{"compound": "Li2MgIn", "space_group": "Fm-3m", "system": "Ni substituting for Li, 1 in 16", "method": "HSE03", "N(E) within ~0.4 eV of E_F [states/eV per atom]": 0.276}
{"compound": "hexagonal Pt2Sn3", "space_group": "P6_3/mmc", "system": "vanadium-on-Sn substitution (6-fold site), 5.56% V", "method": "r2SCAN", "N(E) within ~0.4 eV of E_F [states/eV per atom]": 0.343, "spin polarization around the Fermi energy [%]": 10.97, "total spin magnetic moment of the cell [Bohr magnetons]": 2.38, "max. atomic spin moment m_s [Bohr magnetons]": 2.545}
{"compound": "monoclinic Ag2CoCu", "space_group": "Cm", "system": "Zn_Cu center, 1 in 9", "method": "r2SCAN", "N(E) within ~0.4 eV of E_F [states/eV per atom]": 0.432, "spin polarization around the Fermi energy [%]": -33.87, "total spin magnetic moment of the cell [Bohr magnetons]": 17.05, "max. atomic spin moment m_s [Bohr magnetons]": 2.038}
{"compound": "tetragonal As2Ni4Sc", "space_group": "P4_2/mnm", "system": "Zr_Sc center, 1 in 4", "method": "HSE12", "N(E) within ~0.4 eV of E_F [states/eV per atom]": 0.442}
{"compound": "orthorhombic Al2Cr", "space_group": "Cmcm", "method": "r2SCAN", "N(E) within ~0.4 eV of E_F [states/eV per atom]": 0.318, "max. atomic spin moment m_s [Bohr magnetons]": 2.401}
{"compound": "PtNb2S6", "system": "neutral S vacancy (site 1 of 3) in a sheet, 27-atom cell", "method": "r2SCAN", "N(E) within ~0.4 eV of E_F [states/eV per atom]": 0.254}
{"compound": "rhombohedral CGe6", "space_group": "R3m", "system": "neutral C_i center, 42-atom cell", "method": "HSE06", "N(E) within ~0.4 eV of E_F [states/eV per atom]": 0.044}
{"compound": "monoclinic C8Ta5VW2", "space_group": "Cm", "system": "neutral Vac_W center (site 1 of 2), 48-atom cell", "method": "HISS", "remark": "doubtful: the average over energy may be far from the value at the Fermi level itself, and can even change the other way", "N(E) within ~0.4 eV of E_F [states/eV per atom]": 0.241}